| Formula | Space group | System | Functional | Remark | Isotropic hf interaction constant a of ⁶⁹Ga [MHz] | Anisotropic part (A∥ − a<sub>iso</sub>)/2 of the ⁶⁹Ga hyperfine interaction [MHz] |
|---|---|---|---|---|---|---|
| wurtzite GaN | P63mc | Ti on Ga's site, charge 0, spin 1/2, about Cs symmetry, nucleus: Ga with 4 N at 1.94 to 1.95 Å, 3.2 Å from the atom with the most spin, mean of 2 alike | PBEsol on HSE06 geometries | the isotropic part lacks core polarization | 66.2 | 1.50 |
| β-gallium oxide | C2/m | N substituting for O (N<sub>O</sub>), charge +2, spin 1/2, on the O site with 3 Ga at a mean 1.91 Å, about C1 symmetry, nucleus: Ga with 3 O at 1.81 to 1.84 Å and 1 N at 1.95 Å, 1.95 Å from the atom with the most spin | PBEsol on HSE06 geometries | the isotropic part lacks core polarization | -75.3 | 3.26 |